First-principles data

* orthorhombic La-Cu compound La3Cu [Pnma]: r2SCAN+SOC density of states within about 0.4 eV of the Fermi level 1.175 states/eV per atom
* tetragonal UPTe (1 0 0) surface [I4/mmm], 8.0 Å film: rVV10 density of states within about 0.2 eV of the Fermi level 1.240 states/eV per atom, spin polarisation near the Fermi level 59.06 %, largest spin moment on one atom 1.520 μB
* rhombohedral KCaBr3 (potassium calcium bromide) [R-3], (10-11) facet, 12.5 Å film: WC ionization energy 6.0 eV
* tetragonal FrLiHgSe2 (francium lithium mercury selenide) [I-4m2], (1 0 0) facet, 6.6 Å film: r²SCAN electron affinity 3.4 eV
* trigonal LiBaInCl6 (lithium barium indium chloride) [P312], H_i^{0} center, 27-atom cell: HSE largest shift of a host atom 0.914 Å
* monoclinic Mg-Rh-Au compound Mg4RhAu [P2/m]: PET-MAD-S 1.6 (machine-learned potential) energy of mixing from Mg2Rh and Mg2Au in the I4/mmm structure 25.54 meV/atom
* hexagonal Mg-Cu-Ga compound Mg2Cu3Ga [P6_3/mmc]: GGA-PBEsol calculated band gap 0.0 eV
* hexagonal Rh-Zn compound Rh3Zn [P6_3/mmc], H_i^{0} center, 24-atom cell, Rh-rich: MACE-MPA-0 (machine-learned potential) formation energy -0.1 eV
* Ti5GeSb2 [I4/mcm], (101) surface, 6.9 Å film: r²SCAN work function 3.8 eV
* Fe4Co3Pd [I4/mmm], (100) surface, 9.6 Å film: r²SCAN surface energy 2.2 J/m²
* ScHCl [R-3m]: rVV10 volume 16 Å³ per atom
* 2H-ScCuO2 [P6_3/mmc], Au_Sc center, 1 in 8: PBEsol+U (remark: doubtful: the moment doesn't fit the electron count, so bands are partly filled on this k-mesh) net spin moment of the cell 1.628 μB, largest spin moment on one atom 0.644 μB
* trigonal NaLiNb2Se4 (sodium lithium niobium selenide) [P-3m1]: GGA-PBEsol elastic Debye temperature 350.7 K
* orthorhombic Mg-Sc-Pt compound MgSc3Pt2 [Pmc2_1], Zr_Sc center (site 1 of 3), 1 in 12: PET-MAD-S 1.6 (machine-learned potential) substitution energy 0.4 eV
* SrZn2Sn2 [P21/m], (010) surface, 4.5 Å film: r2SCAN+SOC work function 3.8 eV
* trigonal Ga5AlN2As4 [P3m1], Ga_As^{0} center (site 3 of 4), 48-atom cell, from the pure elements: LDA (remark: doubtful: it includes the strain energy of another functional's geometry) formation energy 1.1 eV